Calculated properties

Ag4 Cl2 S1 [P21/m] by r²SCAN+rVV10 -> ΔHf -0.4 eV/atom